Simulation summary

Within DFT-HSE06, a Tc atom occupying a Ti lattice site in rutile TiO2 [P42/mnm] (charge -2, spin 3/2, about Cs symmetry, nucleus: Ti with 6 O at 1.87 to 2.02 Å, 3.56 Å from the atom with the most spin) (remark: not checked against measurements; this charge is never the stable one) is found to have a quadrupole coupling eQVzz/h of ⁴⁷Ti of 23.8 MHz and a field-gradient asymmetry η of 0.23.
Within DFT-r2SCAN, an O atom (bonded to 3 In and 1 Ga; 2.64 Å from the defect) at interstitial H (charge -1; as H on metal; nearest metals In at 1.8 Å, In at 2.0 Å, Ga at 2.7 Å, In at 3.5 Å and In at 3.6 Å) in a-In-Ga-O (cation ratio In:Ga = 2:1) (remark: not checked against measurements; a learned potential made the glass; usually not the lowest form at this charge; includes a lasting rearrangement of the glass; without the cell's charged background, about 0.2 eV higher per unit of positive charge; with the core hole its sign may differ) is found to have an initial-state O 1s binding-energy shift (relative to its element's mean in the defect-free film) of -0.24 eV and an initial-state O 1s binding-energy shift (relative to the same atom without the defect) of -0.20 eV.
Within RPBE//r²SCAN+rVV10, the etch reaction AlF3(s) + Hdmae(g) → AlF2(dmae)(g) + HF(g) (dmae = 2-dimethylaminoethoxide) of bulk crystalline AlF3 [R-3c] (remark: only r2SCAN+rVV10 has a lab check's verdict) is found to have an overall reaction energy per atom removed of 1.30 eV.
La on Si's site with added H near the interface of nitrided SiO2 on the polar faces of 4H-SiC (interface 1, nitrided SiO2 against the Si face ((0001)) of 4H-SiC, 2.9 Å into the 4H-SiC) was studied in DFT-HSE06 (remark: one site in one model; this method missed its lab check), where its isotropic C-13 hyperfine coupling of the atom with the most spin (charge state +1) equals 42.3 MHz.